## MgIr4Al3 (P4/mmm)
r2SCAN meta-GGA results
calculated fundamental gap including spin–orbit effects: 0.00 eV

## monoclinic IrNiRh<sub>4</sub> (C2/c, No. 15)
r2SCAN meta-GGA results
calculated fundamental gap including spin–orbit effects: 0.00 eV

## Hf5Ru4Au (P4/mmm)
r2SCAN meta-GGA results
calculated fundamental gap including spin–orbit effects: 0.00 eV

## monoclinic Au<sub>3</sub>Ba<sub>4</sub>S (Pm, No. 6)
r2SCAN meta-GGA results
calculated fundamental gap including spin–orbit effects: 0.00 eV

## trigonal SeTe<sub>2</sub>Zr<sub>2</sub> (P-3m1, No. 164)
HSE06 hybrid DFT results
calculated fundamental gap including spin–orbit effects: 0.00 eV

## Ca3Rh4Sn4 (I-43m)
r2SCAN meta-GGA results
calculated fundamental gap including spin–orbit effects: 0.00 eV

## orthorhombic PPdPt<sub>2</sub> (Cmcm, No. 63)
r2SCAN meta-GGA results
calculated fundamental gap including spin–orbit effects: 0.00 eV

## Pd4AgBi (C2/m)
r2SCAN meta-GGA results
calculated fundamental gap including spin–orbit effects: 0.00 eV